Q: What does HISS give for a neutral missing Sb atom (v_Sb) (site 1 of 2) in GaAl5As4Sb2 (P3m1) (48-atom cell) (remark: doubtful)?
A: The total spin moment per cell is 0.500 μ_B and the maximum local spin moment is 0.071 μ_B.

Q: What does r2SCAN give for a Ga-on-Zn substitution (Ga_Zn) in ZnIn2SnAs4 (I-42m) (1 in 4) (remark: doubtful)?
A: The substitutional energy is 0.47 eV.

Q: What does HSE06+D3(BJ) give for ZrSnS4 (Cm)?
A: The calculated bandgap is 0.95 eV.

Q: What does PET-MAD-S 1.6 (machine-learned potential) give for a Hf-on-Zr substitution (Hf_Zr) (next to 8 In and 4 Zr) in Zr4AuIn3 (P4/mmm) (1 in 16)?
A: The substitutional energy is 0.38 eV.

Task: estimate the HSE06 result for neutral antisite In on the Au sublattice (In_Au) in AuCuIn2Sn4 (P3m1) (32-atom cell) (remark: doubtful: the cell, or its vacuum, may be too small for this result).
Answer: average DOS within approximately ±0.4 eV of the Fermi level 0.371 states/eV per atom

Task: estimate the optB88-vdW result for the Pb3Sn2SSe4 (100) surface (I4/mmm) (6.4 Å film) (remark: doubtful).
Answer: vacuum work function 4.20 eV

Task: estimate the LAK result for neutral interstitial Mg (Mg_i) in MgGe2I6 (P-1) (36-atom cell).
Answer: calculated maximum bandgap in the neighbourhood of the Fermi energy 1.734 eV and calculated electronic gap between occupied and empty levels 1.734 eV

Task: estimate the MACE-MPA-0 (machine-learned potential) result for Mg2RuSn (P63/mmc).
Answer: ΔHf -0.19 eV per atom